Computed values

Formula, Symmetry, Method, Average distance between Co and its 11 nearest neighbours [Å]
Co2PtAl4, C2/m, r²SCAN, 2.578